1. ordered W0.5Mo0.5O3 in P21: LDA (remark: doubtful) orientationally averaged effective hole mass (harmonic average) 1.690 mₑ
2. ordered Sc0.5In0.5N in P4/mmm: PBE (remark: doubtful) orientationally averaged effective hole mass (harmonic average) 0.534 mₑ
3. Ge2SiN4 in Pm, +2% uniaxial strain along [010], other dimensions held: LDA (remark: doubtful) orientationally averaged effective hole mass (harmonic average) 1.229 mₑ, elastic strain energy 6.326 meV per atom
4. WMoS2Se2 in P3m1: vdW-DF-C09 orientationally averaged effective hole mass (harmonic average) 0.770 mₑ